{"compound": "Bi1 K1 O2", "space_group": "C2/c, no. 15", "system": "(1 0 0)-oriented surface, film thickness 12.8 Å", "method": "DFT (PBEsol)", "surface energy σ [J m⁻²]": 0.5}
{"compound": "monoclinic Na3AlF6", "system": "Pb_Al, 1 out of 4", "method": "DD-r²SCANH", "calculated energy of the lowest unoccupied state relative to the highest occupied state [eV]": 4.953, "total magnetic moment per cell [Bohr magnetons]": 1, "largest on-site spin moment [Bohr magnetons]": 0.291}
{"compound": "Cr1 Cs1 P2 S7", "space_group": "C2, no. 5", "system": "Sb_S (site 4 of 4), 1 out of 28", "method": "TASK", "total magnetic moment per cell [Bohr magnetons]": 13.01, "largest on-site spin moment [Bohr magnetons]": 3.370}
{"compound": "Fr4HfTe4", "space_group": "I-42m", "method": "HSE06 hybrid DFT", "calculated electronic band gap [eV]": 2.9}
{"compound": "SrCoSeO6", "space_group": "P312", "system": "(11-20) surface, 9.7 Å film", "method": "HSE06 hybrid DFT", "largest on-site spin moment [Bohr magnetons]": 2.014}
{"compound": "rock-salt InN", "space_group": "Fm-3m", "system": "Hg substituting for In, 1 in 16", "method": "r2SCAN meta-GGA", "substitutional energy [eV]": 3.4}
{"compound": "Co1 Mn5", "space_group": "P-62m, no. 189", "method": "r2SCAN meta-GGA", "D(E) averaged from about 0.2 eV below to about 0.2 eV above EF [states/eV per atom]": 1.186}
{"compound": "Cu1 Ga2 Ir2 Mn1 Ti2", "space_group": "P-4m2, no. 115", "system": "Ir_Cu⁰, 32 atoms per supercell, pure elements as reference", "method": "DFT (PBEsol)", "ΔEf [eV]": -0.7}
{"compound": "La3Rh2In3", "space_group": "C2/m", "method": "PET-OMAD-S (machine-learned potential)", "lowest zone-center optical phonon frequency (negative if imaginary) [cm⁻¹]": 42.86}
{"compound": "Mg3Zr4", "space_group": "P63/m", "system": "(0001) surface, 12.4 Å film", "method": "rev-vdW-DF2", "electron work function [eV]": 4.2}
{"compound": "Ge6 Mo1 W1 Zr8", "space_group": "I-42m, no. 121", "method": "DFT (PBEsol)", "vL (polycrystal) [km/s]": 5.571, "polycrystalline shear wave velocity [km/s]": 3.063, "Debye characteristic temperature from elastic data [K]": 387.9}
{"compound": "Ge1 I2 Se1 Sr4", "space_group": "P2/m, no. 10", "method": "B3LYP", "calculated largest gap near EF [eV]": 1.142, "calculated energy of the lowest unoccupied state relative to the highest occupied state [eV]": 1.142}
{"compound": "tilasite (CaMgAsO4F)", "system": "Sb_As, 1 out of 4", "method": "revPBE0", "calculated largest gap near EF [eV]": 6.493, "calculated energy of the lowest unoccupied state relative to the highest occupied state [eV]": 6.493}
{"compound": "Co1 Mn2 Zn1", "space_group": "P4mm, no. 99", "method": "DFT (PBEsol)", "remark": "doubtful", "formation enthalpy [eV per atom]": 0.0}
{"compound": "BaPb4Se5", "space_group": "Immm", "method": "DFT (PBEsol)", "cell volume per atom [A^3/atom]": 30}
{"compound": "Al1 As1 Ga3 N1 P2", "space_group": "Pm, no. 6", "method": "GFN1-xTB (tight binding)", "compression modulus [GPa]": 70}
{"compound": "Co2 Hf1 Si2", "space_group": "I4/mmm, no. 139", "system": "Y_Hf, 1 out of 5", "method": "OFR2", "D(E) averaged from about 0.4 eV below to about 0.4 eV above EF [states/eV per atom]": 0.546}
{"compound": "C1 Nb2 S1 Se1", "system": "V_Nb⁰ (6-fold site) in a sheet, 35 atoms per supercell, pure elements as reference", "method": "DFT (PBEsol)", "ΔEf [eV]": 6.4}
{"compound": "Al2 La1 Y1", "space_group": "P4/mmm, no. 123", "system": "(1 1 0)-oriented surface, film thickness 20.6 Å", "method": "r2SCAN meta-GGA", "electron work function [eV]": 3.0}
{"compound": "YHfSb", "system": "(100) film, about 8 Å thick (on the ordered crystal's own axes), with Lu for the outermost Y", "method": "r2SCAN meta-GGA", "electron work function [eV]": 3.9}
{"compound": "Li2 Pd1 Sb1", "space_group": "F-43m, no. 216", "method": "r2SCAN meta-GGA", "a [Å]": 6.343}
{"compound": "Se2 W1", "system": "Ta_W in a sheet, 1 out of 12", "method": "HSE06 hybrid DFT", "calculated largest gap near EF [eV]": 1.910, "calculated energy of the lowest unoccupied state relative to the highest occupied state [eV]": 0.000}
{"compound": "Pt1 Si1 Zr4", "space_group": "P4/mcc, no. 124", "system": "(1 0 1)-oriented surface, film thickness 4.2 Å", "method": "HSE12", "D(E) averaged from about 0.2 eV below to about 0.2 eV above EF [states/eV per atom]": 0.768}
{"compound": "Fe2 Ga3", "space_group": "P-3m1, no. 164", "system": "(0001)-oriented surface, film thickness 14.6 Å", "method": "HSE06 hybrid DFT", "electron work function [eV]": 4.7}
{"compound": "Y2Rh2Zn", "space_group": "C2/c", "method": "r2SCAN meta-GGA", "minimum nearest-neighbour distance [Å]": 2.562}
{"compound": "C2 Hf1 Zr1", "space_group": "P-3m1, no. 164", "system": "Zr_i⁰, 36 atoms per supercell, pure elements as reference", "method": "DFT (PBEsol)", "ΔEf [eV]": 9.1}
{"compound": "N3 O1 Ti8", "space_group": "C2/m, no. 12", "system": "C_N (site 1 of 2), 1 out of 9", "method": "DFT (PBEsol)", "substitutional energy [eV]": 2.2}
{"compound": "Ag2 Pd9 Sn1", "space_group": "P4/mmm, no. 123", "system": "Sn_Ag⁰, supercell of 24 atoms", "method": "r2SCAN meta-GGA", "average outward breathing displacement of the defect's nearest neighbours [Å]": -0.005, "largest host-atom relaxation distance [Å]": 0.033}
{"compound": "Mo1 Nb1 O4", "space_group": "I-4m2, no. 119", "system": "V_O⁰ (next to 1 Mo and 2 Nb), 30 atoms per supercell, pure elements as reference", "method": "r2SCAN meta-GGA", "ΔEf [eV]": 5.0}
{"compound": "Cu1 Rh1 Si2 Zr1", "space_group": "I-4m2, no. 119", "system": "(1 0 0)-oriented surface, film thickness 5.6 Å", "method": "HSE06 hybrid DFT", "electron work function [eV]": 4.4}
{"compound": "Cu3 In2 Pd3", "space_group": "Pmmm, no. 47", "system": "Pt_Pd (site 2 of 3), 1 out of 12", "method": "r2SCAN meta-GGA", "a [Å]": 3.971, "lattice parameter b [Å]": 3.970, "unit cell dimension c [Å]": 7.578, "average of the 12 shortest interatomic distances from the doping site [Å]": 2.753, "ΔV/V (per-atom volumes) [%]": 0.085}
{"compound": "K1 Na1 O6 Ru2", "space_group": "C2/c, no. 15", "system": "(0 0 1)-oriented surface, film thickness 13.7 Å", "method": "BEEF-vdW", "remark": "not the ground state", "magnetization M [μB/atom]": 0.1}